Simulation summary

r2SCAN+rVV10 run on atomic Cl adsorbed on α-cristobalite SiO2(101) with 4.9 F per nm², coverage 0.61 per nm² finished: shortest non-bonded adsorbate Cl to surface O distance = 2.79 angstrom